Calculated properties

Crystal & Space group & Case & Functional & Harmonic frequency calculated in the 64-atom host supercell with one k-point [cm-1] \\
\hline
diamond cubic Si & Fd-3m, #227 & N_Si-C_i, charge -1, C1 symmetry, local vibrational mode: the 2nd highest of 5 & RPBE at r2SCAN's lattice & 698 \\